Computed values

crystal  space group  functional  result
Gd6Al2SiS14  P3  r2SCAN meta-GGA  V_zz(Si) -0.40 ×10²¹ V/m²; (V_xx − V_yy)/V_zz at the Si site 0.00
Nb2CoIr9  P4/mmm  r2SCAN meta-GGA  V_zz(Nb) -0.73 ×10²¹ V/m²; (V_xx − V_yy)/V_zz at the Nb site 0.00; Nb quadrupolar coupling magnitude 5.65 MHz; highest Nb NQR frequency 0.941 MHz; V_zz(Co) -5.03 ×10²¹ V/m²; (V_xx − V_yy)/V_zz at the Co site 0.00
LaYZn2Ga2  P-3m1  r2SCAN meta-GGA  V_zz(Zn) 7.06 ×10²¹ V/m²; (V_xx − V_yy)/V_zz at the Zn site 0.00; Zn quadrupolar coupling magnitude 20.8 MHz; highest Zn NQR frequency 6.25 MHz; V_zz(Ga) 3.91 ×10²¹ V/m²; (V_xx − V_yy)/V_zz at the Ga site 0.00
La2Pd4Ga3Al  P-4m2  r2SCAN meta-GGA  V_zz(La) 3.04 ×10²¹ V/m²; (V_xx − V_yy)/V_zz at the La site 0.33; La quadrupolar coupling magnitude 15.1 MHz; highest La NQR frequency 3.21 MHz; V_zz(Al) -0.72 ×10²¹ V/m²; (V_xx − V_yy)/V_zz at the Al site 0.00
La2Ir4SbAs3  P-4m2  r2SCAN meta-GGA  V_zz(La) 3.93 ×10²¹ V/m²; (V_xx − V_yy)/V_zz at the La site 0.60; La quadrupolar coupling magnitude 19.6 MHz; highest La NQR frequency 4.04 MHz; V_zz(Sb) -13.8 ×10²¹ V/m²; (V_xx − V_yy)/V_zz at the Sb site 0.00
Ca2IrPd3Sn4  P-4m2  r2SCAN meta-GGA  V_zz(Ca) 0.60 ×10²¹ V/m²; (V_xx − V_yy)/V_zz at the Ca site 0.55; Ca quadrupolar coupling magnitude 0.588 MHz; highest Ca NQR frequency 0.122 MHz
K2Pd2NpS4  C2/m  r2SCAN meta-GGA  V_zz(K) -1.18 ×10²¹ V/m²; (V_xx − V_yy)/V_zz at the K site 0.47; K quadrupolar coupling magnitude 1.72 MHz; highest K NQR frequency 0.891 MHz
Na2TlCrBr6  R3  r²SCAN+U+rVV10  V_zz(Tl) 1.96 ×10²¹ V/m²; (V_xx − V_yy)/V_zz at the Tl site 0.00; V_zz(Cr) -0.059 ×10²¹ V/m²; (V_xx − V_yy)/V_zz at the Cr site 0.00; Cr quadrupolar coupling magnitude 0.215 MHz; highest Cr NQR frequency 0.108 MHz